DFT results

Task: estimate the r2SCAN+rVV10 result for amorphous InGeOx (In:Ge = 81:19) (remark: a learned potential made the glass).
Answer: mass per unit volume 6.57 g cm⁻³

Task: estimate the a learned potential result for amorphous Ge–Si–Te–Se (18 at.% Ge, 16 at.% Si, 46.9 at.% Te and 19.1 at.% Se).
Answer: mass per unit volume 4.467 g cm⁻³, number density of atoms 29.087 atoms/nm³ and ⟨r⟩ 2.703

Q: What does a learned potential give for amorphous Si₀.₅₃Mg₀.₃₃Al₀.₁₄Ox?
A: The mass per unit volume is 2.533 g cm⁻³, the number density of atoms is 75.869 atoms/nm³ and the ⟨CN_cation⟩ is 4.267.

Task: estimate the r2SCAN result for amorphous W58Ni28N14 (remark: a learned potential made the glass).
Answer: density (d) 15.554 g cm⁻³, ⟨CN⟩ 11.216, average bond length 2.660 angstrom and formation energy 0.160 eV atom⁻¹

Task: estimate the r2SCAN result for amorphous Fe–Ti–B–P (61 at.% Fe, 9 at.% Ti, 7 at.% B and 23 at.% P) (remark: a learned potential made the glass).
Answer: mass per unit volume 6.51 g cm⁻³

Task: estimate the r2SCAN+rVV10 result for amorphous Ti42Ta30Ge28 oxide (remark: a learned potential made the glass).
Answer: density (d) 5.222 g cm⁻³, Young modulus 86.904 GPa, ⟨CN_cation⟩ 5.196, average bond length 1.893 angstrom and formation energy -2.771 eV atom⁻¹

Q: What does r2SCAN+rVV10 give for amorphous Ge–Sb–Se (39 at.% Ge, 27 at.% Sb and 34 at.% Se) (remark: a learned potential made the glass)?
A: The density (d) is 5.252 g cm⁻³, the Young modulus is 34.955 GPa, the ⟨CN⟩ is 3.137, the average bond length is 2.584 angstrom and the formation energy is -0.028 eV atom⁻¹.

Q: What does r2SCAN+rVV10 give for amorphous Hf₀.₅₃Ta₀.₂₆Si₀.₁₂Ti₀.₀₉Ox (remark: a learned potential made the glass)?
A: The density (d) is 7.611 g cm⁻³, the Young modulus is 116.487 GPa, the ⟨CN_cation⟩ is 5.849, the average bond length is 2.014 angstrom and the formation energy is -3.384 eV atom⁻¹.

Q: What does r2SCAN+rVV10 give for amorphous Ge–Se–S (48 at.% Ge, 5 at.% Se and 47 at.% S) (remark: a learned potential made the glass)?
A: The mass per unit volume is 3.71 g cm⁻³.

Q: What does a learned potential give for amorphous As–Sb–Te–S (5 at.% As, 24 at.% Sb, 45.4 at.% Te and 25.6 at.% S)?
A: The mass per unit volume is 5.182 g cm⁻³, the number density of atoms is 31.476 atoms/nm³ and the ⟨r⟩ is 2.647.

Q: What does r2SCAN+rVV10 give for amorphous Si72Y21Al7 oxynitride with 72% N (remark: a learned potential made the glass)?
A: The mass per unit volume is 3.53 g cm⁻³.

Q: What does r2SCAN+rVV10 give for amorphous Si55La25Ti20 oxide (remark: a learned potential made the glass)?
A: The mass per unit volume is 3.70 g cm⁻³.